DFT results

BAs(110) on ZnGa2O4(110) / r2SCAN+rVV10 / ideal work of separation 1.88 J/m^2 / minimum interfacial distance 1.41 Å / interface dipole potential 0.17 eV
InBi(001) on ZnSiN2(100) / r2SCAN+rVV10 (remark: this method failed a lab check: work of separation) / ideal work of separation 0.72 J/m^2
InGaP2(110)/YSn3 interface / DFT (r2SCAN) / interfacial energy per unit area (γ_int) 0.10 J/m^2
AlAs(110)/MoIr3 interface / r2SCAN with HSE06 band edges (remark: this method failed its lab check) / Ec − EF at the interface 0.77 eV / EF − Ev at the interface 1.23 eV
LaPt2(100) on ZrGe2(010) / r2SCAN+rVV10 / minimum interfacial distance 2.55 Å
a-Ga0.6Nb0.4O1.9/GaN insulator-semiconductor interface / DFT (r2SCAN) (remark: a learned potential made the glass) / gate insulator density ρ_ins 4.252 g/cc / high-frequency dielectric constant of the insulator 3.508
phosphorus replacing silicon at the interface between Sc3Si5(11-20) and Si(001), incorporated dose: 1.12x10^14 at/cm2 / DFT (r2SCAN) (remark: an idealized interface; this method failed its lab check) / dopant energy on the Si sublattice deep inside Sc3Si5, relative to the primary interface site 0.48 eV
SnS2 monolayer/TiSe2 / r2SCAN+rVV10 with HSE06 band edges (remark: this method failed a lab check: a barrier's change between two contacts, against spectra) / Ec − EF at the interface 0.519 eV / EF − Ev at the interface 1.944 eV
a-Si0.8Al0.2O0.42N0.99/GaN insulator-semiconductor interface / DFT (r2SCAN) (remark: a learned potential made the glass) / gate insulator density ρ_ins 2.652 g/cc / high-frequency dielectric constant of the insulator 3.278
amorphous Sc2O3 on Si / r2SCAN with hybrid band edges, after melting in r2SCAN (remark: this method failed its lab check) / CBO (Sc2O3 relative to Si) 1.412 eV / VBO (barrier for holes) 3.248 eV
YGe(010) on Te2O5(001) / r2SCAN+rVV10 (remark: this method failed a lab check: work of separation) / ideal work of separation 2.61 J/m^2
Si(111)/HfIr3 interface / r2SCAN with HSE06 band edges (remark: this method failed its lab check) / Ec − EF at the interface 0.46 eV / EF − Ev at the interface 0.65 eV
F as an interstitial at the interface of NiSi(100) on Si(111), 1.3×10¹⁴ per cm² / hybrid DFT (HSE06) (remark: another sort of site lies lower; an idealized interface; the same calculation in r2SCAN failed its lab check) / n-type Schottky barrier height 0.53 eV / p-type SBH 0.62 eV
In0.5Al0.3125Ga0.1875As/In0.5Ga0.5As0.9375P0.0625 on InP(001) / HSE06 + SOC / conduction band offset of In0.5Ga0.5As0.9375P0.0625 with respect to In0.5Al0.3125Ga0.1875As -0.258 eV / valence band offset of In0.5Al0.3125Ga0.1875As with respect to In0.5Ga0.5As0.9375P0.0625 -0.158 eV / calculated band gap Eg of In0.5Al0.3125Ga0.1875As 1.114 eV / calculated band gap Eg of In0.5Ga0.5As0.9375P0.0625 0.698 eV
β-In0.25Ga1.75O3/β-AlIn0.5Ga0.5O3 on β-AlIn0.5Ga0.5O3(010) / a dielectric-dependent hybrid + SOC (remark: this method failed a lab check: barrier for holes) / valence band offset of β-In0.25Ga1.75O3 with respect to β-AlIn0.5Ga0.5O3 0.059 eV
amorphous Hf0.5Ti0.5O1.22N0.52 on Si / dielectric-dependent PBE0 (remark: a learned potential made the glass; this method failed its lab check) / calculated Eg (insulator) 3.445 eV
InAs(110)/CuInSe2(110) stack / r2SCAN+rVV10 with dielectric-dependent hybrid r2SCAN band edges (remark: this method missed its lab check) / conduction band offset of InAs with respect to CuInSe2 -0.21 eV
P-4m2 InGaSb2(100) [zincblende (110)] on F-43m BN(110) / r2SCAN+rVV10 with HSE06 band edges / valence band offset of InGaSb2 with respect to BN 2.62 eV / conduction band offset of InGaSb2 with respect to BN -3.06 eV
Ti5Si3 on InGaP2(001) / DFT (r2SCAN) / interfacial energy per unit area (γ_int) 0.25 J/m^2
Pnnm CuSe2(010) on P-1 In4Sn3O12(001) / r2SCAN+rVV10 / minimum interfacial distance 1.81 Å / interface dipole potential -0.20 eV
AlInP2(100) [zincblende (110)] contacted by LaRh2(100) / r2SCAN+rVV10 with HSE06 band edges (remark: this method failed a lab check: a barrier's change between two metals on one substrate) / Ec − EF at the interface 1.30 eV / EF − Ev at the interface 0.88 eV
Sb2Te3(0001) on Sr2NBr(10-11) / r2SCAN+rVV10 / ideal work of separation 0.33 J/m^2 / minimum interfacial distance 3.34 Å / interface dipole potential 1.13 eV
AlN(000-1)/ScAs interface / DFT (r2SCAN) / interfacial energy per unit area (γ_int) 1.95 J/m^2
Cu3NbSe4(100)/RuP2(101) stack / r2SCAN+rVV10 with HSE06 band edges / valence band offset of Cu3NbSe4 with respect to RuP2 -0.42 eV / conduction band offset of Cu3NbSe4 with respect to RuP2 0.68 eV